Simulation summary

Within GW (G0W0 from PBE), titanium orthosilicate (Cmmm, orthorhombic) is found to have a calculated band gap of 2.87 eV.

YSc2InN4 (I-4m2) was studied in PBE0, where its calculated band gap equals 2.47 eV.